When Y3Cu2Sn4 [C2/m, monoclinic] is calculated with r2SCAN, the rigidity modulus is 38.6 GPa, the Young's modulus is 99.4 GPa, the lateral contraction ratio ν is 0.29, the volumetric mass density is 6.92 g/cc, the bulk modulus is 77.0 GPa and the A^U is 1.4.
When InGaS2 [C2/c] is calculated with r²SCAN+rVV10, the rigidity modulus is 13.1 GPa, the Young's modulus is 33.8 GPa, the lateral contraction ratio ν is 0.29, the volumetric mass density is 4.35 g/cc, the bulk modulus is 23.5 GPa and the A^U is 3.2.
We ran r²SCAN+rVV10 on MgCdSeS [P3m1, trigonal] and found that its rigidity modulus is 16.7 GPa, its Young's modulus is 45.5 GPa, its lateral contraction ratio ν is 0.36, its volumetric mass density is 4.05 g/cc, its bulk modulus is 55.7 GPa and its A^U is 0.19.
We ran r2SCAN on MgTiB4 [P6/mmm] and found that its rigidity modulus is 165 GPa, its Young's modulus is 384 GPa, its lateral contraction ratio ν is 0.17, its volumetric mass density is 3.52 g/cc, its bulk modulus is 188 GPa and its A^U is 1.5.
We ran r2SCAN on AlNb3(PO4)6 [R3] and found that its rigidity modulus is 46.1 GPa, its Young's modulus is 118 GPa, its lateral contraction ratio ν is 0.28, its volumetric mass density is 3.09 g/cc, its bulk modulus is 77.8 GPa and its A^U is 1.9.
When CaRuB [P4/nmm] is calculated with r²SCAN+rVV10, the rigidity modulus is 29.2 GPa, the Young's modulus is 71.8 GPa, the lateral contraction ratio ν is 0.23, the volumetric mass density is 4.00 g/cc, the bulk modulus is 35.7 GPa and the A^U is 5.0.
We ran r2SCAN on PdPt9Sb2 [P4/mmm, tetragonal] and found that its rigidity modulus is 47.8 GPa, its Young's modulus is 133 GPa, its lateral contraction ratio ν is 0.39, its volumetric mass density is 18 g/cc, its bulk modulus is 210 GPa and its A^U is 0.46.
We ran r2SCAN on alpha-DyAl3 and found that its rigidity modulus is 68.3 GPa, its Young's modulus is 160 GPa, its lateral contraction ratio ν is 0.17, its volumetric mass density is 5.30 g/cc, its bulk modulus is 80.8 GPa and its A^U is 0.09. Experiment gives DyAl3 (phase not stated) a density of 5.267 g/cm³ (X-ray density).
We ran r2SCAN on ErCo4B4 [P42/nmc, tetragonal] and found that its rigidity modulus is 118 GPa, its Young's modulus is 304 GPa, its lateral contraction ratio ν is 0.29, its volumetric mass density is 8.68 g/cc, its bulk modulus is 240 GPa and its A^U is 0.77.
When Sc3Ga2Al [P4/mmm, tetragonal] is calculated with r2SCAN, the rigidity modulus is 38.0 GPa, the Young's modulus is 98.7 GPa, the lateral contraction ratio ν is 0.30, the volumetric mass density is 4.43 g/cc, the bulk modulus is 82.2 GPa and the A^U is 7.0.
When Sr2NiRhO6 [I4/m, tetragonal] is calculated with r²SCAN+U, the rigidity modulus is 51.6 GPa, the Young's modulus is 139 GPa, the lateral contraction ratio ν is 0.34, the volumetric mass density is 5.99 g/cc, the bulk modulus is 148 GPa and the A^U is 0.36.
We ran r²SCAN+rVV10 on LiSc3I8 [R-3m, rhombohedral] and found that its rigidity modulus is 10.3 GPa, its Young's modulus is 26.0 GPa, its lateral contraction ratio ν is 0.26, its volumetric mass density is 4.70 g/cc, its bulk modulus is 17.0 GPa and its A^U is 1.6.